When the (110) surface of TiRhAs (F-43m) (10.3 Å film) is calculated with LDA (remark: doubtful: it includes the strain energy of another functional's geometry), the surface formation energy is 2.06 J/m^2.